* adsorbed SiI<sub>3</sub> on Mo(111): rev-vdW-DF2 (remark: some starts fell apart, so it may be short-lived) nearest surface Mo distance from adsorbate I 2.83 Å, nearest surface Mo distance from adsorbate Si 2.36 Å, longest iodine-silicon bond length in the adsorbate 2.73 Å